When CdPb3Se4 (R-3m) is calculated with DFT-PBEsol, the lattice constant a is 4.237 Å, the cell length c is 41.37 Å, the volumetric mass density is 8.134 g/cc, the average nearest-neighbor distance is 2.967 Å and the average bond length from Se to its 6 closest atoms is 2.995 Å.

We ran DFT-PBE on FeNiGe (P63/mmc) and found that its mean atomic volume is 12 Å^3/atom.

We ran revPBE+D3(BJ) on SnGePAs (Cm) and found that its formation energy is 0.0 eV atom⁻¹.

We ran PET-OMat-S (machine-learned potential) on NbHfSi2C4 (P3m1) (1 + 1 superlattice) and found that its incompressibility is 172 GPa.

When CdMgSi2As2P2 (P-4) (2 + 2 superlattice) is calculated with DFT-r2SCAN, the hole eff. mass (directional harmonic avg.) is 0.302 mₑ.

We ran PBE+D3(BJ) on a sheet of MoSTe (two layers, parallel, Te over a hollow) (remark: doubtful) and found that its ionisation energy is 5.9 eV.

We ran PET-OMat-S (machine-learned potential) on Al2Ga2P2AsSb (P-4) (2 + 2 superlattice) and found that its incompressibility is 65 GPa.

When GeNbCSn (P3m1) is calculated with DFT-PBEsol, the volumetric mass density is 6.770 g/cc, the average nearest-neighbor distance is 2.210 Å, the lattice constant a is 3.342 Å, the cell length c is 7.513 Å and the avg. NN distance (Nb) is 2.017 Å.

When Ni2Co2SiGe3 (Pm) (1 + 1 superlattice) is calculated with DFT-r2SCAN, the near-Fermi-level density of states (DOS, window half-width ≈ 0.4 eV) is 0.334 states/eV per atom.

When a sheet of BiSbSe3 is calculated with r2SCAN+rVV10 (remark: doubtful), the EA is 4.9 eV.

When TaVNb2As2P2 (Pmm2) (1 + 1 superlattice) is calculated with DFT-PBE, the formation energy is -0.7 eV atom⁻¹.

When a sheet of HfSeTe (two layers, turned 180°, Te over Hf) is calculated with vdW-DF2 (remark: doubtful), the ionisation energy is 5.4 eV.

When SnCoCu2 (Cmcm) is calculated with DFT-PBE (remark: doubtful), the total magnetic moment per atom is 0.1 μB/atom.

When TaNbCN (P3m1) (1 + 1 superlattice) is calculated with DFT-PBEsol, the near-Fermi-level density of states (DOS, window half-width ≈ 0.4 eV) is 0.487 states/eV per atom.

When NbMoSe4 (P-6m2) is calculated with PBE+D3(BJ), the volumetric mass density is 6.871 g/cc, the average nearest-neighbor distance is 2.558 Å, the lattice constant a is 3.347 Å, the cell length c is 12.58 Å and the average bond length from Se to its 3 closest atoms is 2.558 Å.

We ran DFT-PBE on Pb2Sn2Se2TeS (P4/mmm) (2 + 2 superlattice) and found that its mean atomic volume is 30 Å^3/atom.

When NiFeB2 (Pmn21) is calculated with DFT-PBE, the near-Fermi-level density of states (DOS, window half-width ≈ 0.4 eV) is 0.487 states/eV per atom.

We ran HSEsol on Ti2ZrHfO8 (C222) and found that its calculated energy band gap is 3.7 eV.

We ran PBE+D3(BJ) on a sheet of SnO2 (two layers, parallel, O over a deeper O) and found that its bilayer binding energy is 0.293 J m-2.

When SnGeSi6 (P3m1) (3 + 3 superlattice) is calculated with GFN1-xTB (tight binding), the mean atomic volume is 23 Å^3/atom.

We ran DFT-PBE on AlScB2N4 (P3m1) (1 + 1 superlattice) and found that its hole eff. mass (directional harmonic avg.) is 0.800 mₑ.

In the lab, FeNi3 (Pm-3m) shows a saturation moment per atom of 1.2 μB (Cu3Au type, ordered, approximate). When L12 FeNi3 (Pm-3m) is calculated with DFT-PBE, the total magnetic moment per atom is 1.2 μB/atom.

We ran DFT-PBEsol on PdPtTe2Se2 (P2) (2 + 2 superlattice) and found that its near-Fermi-level density of states (DOS, window half-width ≈ 0.4 eV) is 0.398 states/eV per atom.

We ran r2SCAN+rVV10 on a sheet of GaInSeTe (remark: doubtful) and found that its EA is 3.5 eV.